DFT results

## Sr3GeS4 (Pmn21), electrons
r2SCAN + spin-orbit coupling results
300 K Seebeck coefficient when doped to 1e+18 carriers per cubic centimeter: -499 uV/K
300 K Seebeck coefficient when doped to 1e+19 carriers per cubic centimeter: -301 uV/K
300 K Seebeck coefficient when doped to 1e+20 carriers per cubic centimeter: -112 uV/K
300 K Seebeck coefficient when doped to 1e+21 carriers per cubic centimeter: -41 uV/K

## CaZrSi2O7 (C2)
r2SCAN results
remark: without LO-TO splitting
maximum zone-center phonon frequency (no LO-TO splitting): 1038 cm⁻¹

## CaLaAgTe3 (P2_1/m)
r2SCAN+rVV10 results
remark: without LO-TO splitting
maximum zone-center phonon frequency (no LO-TO splitting): 195 cm⁻¹

## Tl3ThF7 (Cmcm)
r2SCAN results
ω_LO,max: 473 cm⁻¹

## BaTb2S4 (Pnma)
r2SCAN+rVV10 results
phonon cutoff frequency: 335 cm⁻¹
highest LO phonon frequency at Γ: 335 cm⁻¹
phonon band center: 173 cm⁻¹
θ_D (from mean phonon frequency): 331 K
max. phononic bandgap width: 11 cm⁻¹
zero-point energy: 32.1 meV per atom

## γ-tantalum oxynitride
r2SCAN results
most intense Raman peak: 118 cm⁻¹
integrated intensity of the strongest Raman line as a percentage of the total: 29
Raman scattering efficiency of the most intense mode: 2200 ×10⁻⁹ per cm per sr
Raman scattering efficiency dS/dΩ summed over all modes: 7300 ×10⁻⁹ per cm per sr
average ion-clamped dielectric constant: 6.71

## WSe2 (tungsten diselenide) (P-6m2), evaluated at temperature T = 600 K
r2SCAN+rVV10 results
frequency at 50% cumulative lattice thermal conductivity: 70 cm⁻¹
frequency at 90% cumulative lattice thermal conductivity: 108 cm⁻¹

## Cs2PtH4 (P4_2/mnm), mobile electrons
HSE06 + spin-orbit coupling results
highest power factor normalised by the relaxation time at 300 K: 19 ×10¹⁰ W/(m K² s)
highest power factor normalised by the relaxation time at 600 K: 34 ×10¹⁰ W/(m K² s)
highest power factor normalised by the relaxation time at 900 K: 42 ×10¹⁰ W/(m K² s)